Relaxed structures from a DFT study of one Cs atom on free-standing monolayer h-BN with a four-atom hole (one N and its three neighbours) whose 6 rim atoms each carry one H

They can include metastable forms and reference structures, such as a clean host or a free molecule. Learned potentials proposed many of the starting structures, and made any amorphous part.

A slab (B33CsH6N35, net moment 1 μB), relaxed in r2SCAN+rVV10:
75
Lattice="14.9964 0 0 -7.4982 12.9873 0 0 0 14" pbc="T T F"
H 1.253 1.379 4.966
N 1.244 2.325 5.313
H 13.704 1.28 5.353
N -1.276 2.268 5.556
B -0.023 2.956 5.552
B 2.503 2.919 5.679
N 3.729 2.165 5.874
N 2.495 4.345 5.93
N -0.009 4.358 5.9
B 3.745 0.716 6.022
B 4.988 2.883 6.008
B 12.487 2.888 5.963
B -1.265 5.06 6.047
B 1.244 5.072 5.951
N -2.5 12.982 6.036
B 6.246 0.716 6.061
N 6.239 2.162 6.076
N 4.992 4.327 6.09
N 12.489 4.33 6.088
B 3.748 5.055 6.082
N 1.243 6.499 6.098
B -0.01 7.217 6.145
H 7.943 11.286 6.108
B -2.497 11.536 6.13
N -0.004 12.982 6.119
B 8.744 0.714 6.196
N 11.266 2.145 6.216
N 8.747 2.158 6.203
B 7.494 2.88 6.166
B 10.005 2.872 6.217
N 7.491 4.323 6.225
N 9.994 4.319 6.229
B 6.243 5.046 6.225
B 11.241 5.045 6.217
N -1.258 6.493 6.153
N 3.741 6.489 6.206
B -2.508 7.208 6.232
B 2.493 7.214 6.192
N -2.503 8.647 6.233
N -0.009 8.654 6.185
B -1.258 9.374 6.189
B 1.239 9.375 6.228
N -6.193 10.783 6.245
N -3.731 10.8 6.198
N -1.251 10.816 6.151
N 1.238 10.815 6.227
B -4.974 11.515 6.214
B -0.005 11.539 6.157
N -4.948 12.941 6.194
B 8.742 5.044 6.276
N 11.241 6.485 6.287
B 4.988 7.207 6.347
N 2.485 8.649 6.276
B -3.752 9.363 6.267
B 2.481 11.535 6.347
N 2.487 12.979 6.314
H 1.693 0.431 6.425
N 6.239 6.485 6.358
N 8.738 6.487 6.364
B 7.487 7.215 6.442
B 9.991 7.205 6.358
N 9.994 8.644 6.375
B 3.726 9.363 6.434
B 8.738 9.367 6.415
B 11.234 0.71 6.457
N 4.975 8.638 6.495
N 3.709 10.801 6.507
N 7.481 8.659 6.583
B 6.21 9.351 6.748
B 4.915 11.507 6.858
N 4.888 12.941 6.857
N 6.091 10.732 7.13
H 13.213 0.451 7.161
H 6.884 11.198 7.543
Cs 1.187 3.112 9.034

A slab (B33CsH6N35, net moment 1 μB), relaxed in r2SCAN+rVV10:
75
Lattice="14.9964 0 0 -7.4982 12.9873 0 0 0 14" pbc="T T F"
H 1.326 1.405 4.551
H 13.775 1.303 4.924
N 1.316 2.336 4.933
N -1.2 2.277 5.182
B 0.057 2.97 5.187
B 2.571 2.931 5.313
N 3.803 2.175 5.482
N 0.063 4.37 5.521
N 2.569 4.356 5.548
B 3.819 0.732 5.642
B 5.057 2.894 5.616
B 12.563 2.902 5.575
B 1.317 5.075 5.597
H 8.022 11.288 5.646
N 5.071 0.006 5.662
N 7.566 0.006 5.737
B 6.315 0.729 5.679
N 6.311 2.173 5.683
N -2.434 4.34 5.71
N 5.064 4.338 5.695
B -1.187 5.068 5.677
B 3.815 5.062 5.698
N 1.315 6.507 5.744
B 8.809 0.728 5.811
N 8.818 2.169 5.803
N 11.336 2.155 5.809
B 7.562 2.893 5.767
B 10.075 2.885 5.813
N 7.563 4.334 5.821
N 10.066 4.329 5.83
B 6.312 5.056 5.824
B 11.315 5.054 5.832
N -1.185 6.503 5.79
N 3.813 6.499 5.829
B 0.064 7.223 5.788
B 2.563 7.219 5.828
N 0.064 8.664 5.824
B -1.185 9.384 5.824
N -6.12 10.794 5.832
N -3.658 10.813 5.825
N -1.178 10.827 5.782
B -4.9 11.53 5.825
B -2.424 11.549 5.759
B 0.064 11.55 5.782
N -4.874 12.954 5.814
N 10.054 0.003 5.946
B 8.813 5.054 5.874
N -3.683 6.494 5.905
B -2.434 7.217 5.862
N -2.43 8.657 5.865
N 2.557 8.659 5.909
B -3.678 9.375 5.89
B 1.31 9.381 5.861
N 1.31 10.826 5.852
H 1.77 0.462 6.005
N 6.311 6.496 5.955
N 8.81 6.498 5.962
B 5.058 7.213 5.956
B 7.559 7.223 6.032
B 10.064 7.215 5.967
N -4.93 8.655 5.985
B 8.813 9.377 6.006
B 2.55 11.543 5.956
B 11.303 0.729 6.055
N 5.047 8.649 6.103
B 3.798 9.368 6.057
N 3.781 10.814 6.131
N 7.553 8.67 6.164
B 6.285 9.358 6.331
B 4.997 11.519 6.447
N 4.955 12.956 6.479
H 13.291 0.477 6.718
N 6.173 10.749 6.703
H 6.98 11.205 7.095
Cs 3.048 12.357 9.449

A slab (B33CsH6N35, net moment 1 μB), relaxed in r2SCAN+rVV10:
75
Lattice="14.9964 0 0 -7.4982 12.9873 0 0 0 14" pbc="T T F"
Cs -4.219 12.437 4.966
H 13.128 0.388 6.458
H 6.986 11.243 6.84
N 4.83 12.922 6.872
N 6.142 10.777 7.146
B 4.914 11.517 7.146
B 11.191 0.729 7.255
N 11.228 2.176 7.42
N 9.958 0.016 7.509
B 6.221 9.4 7.547
N 3.699 10.825 7.498
H 1.21 1.278 7.572
N 8.725 2.187 7.645
B 9.98 2.903 7.561
B 12.47 2.911 7.587
N 9.976 4.35 7.639
N 12.472 4.359 7.628
B 11.225 5.077 7.645
B 2.463 11.559 7.571
B 8.724 0.743 7.656
B -1.276 5.083 7.737
B 8.728 5.075 7.728
N 11.226 6.52 7.717
N 4.974 8.679 7.692
B 3.721 9.395 7.659
N 1.223 10.842 7.729
N 7.48 0.022 7.798
N -1.267 2.259 7.754
N 1.225 2.258 7.807
B -0.023 2.949 7.788
B 7.481 2.91 7.778
N -0.021 4.383 7.807
N 7.478 4.353 7.779
B 6.23 5.076 7.839
N -1.272 6.523 7.773
N 6.231 6.522 7.802
N 8.726 6.522 7.775
B -2.521 7.237 7.772
B -0.02 7.238 7.817
B 4.979 7.242 7.809
B 9.978 7.239 7.786
B 7.479 7.255 7.787
N -0.019 8.679 7.821
N 2.476 8.678 7.779
N 7.48 8.71 7.788
B 1.229 9.4 7.778
B -0.015 11.566 7.812
B 6.241 0.745 7.921
H 13.735 1.263 7.891
N 6.232 2.187 7.913
N 4.981 4.349 7.929
B 1.233 5.084 7.876
B 3.732 5.077 7.944
N 1.232 6.523 7.856
N 3.732 6.519 7.887
B 2.481 7.24 7.85
N -2.515 8.678 7.851
N 9.984 8.677 7.915
B -1.265 9.397 7.86
N -1.26 10.841 7.906
B 2.482 2.912 7.981
B 4.98 2.905 7.995
N 2.483 4.358 7.969
B -3.76 9.388 7.957
B 8.733 9.396 8.04
N 4.999 0.015 8.072
N 3.728 2.173 8.129
N -3.74 10.828 8.103
B -2.495 11.556 8.052
B 3.768 0.735 8.322
N -6.183 10.775 8.446
B -4.96 11.517 8.45
H 7.949 11.255 8.649
N -4.875 12.929 8.688
H 1.809 0.423 9.034
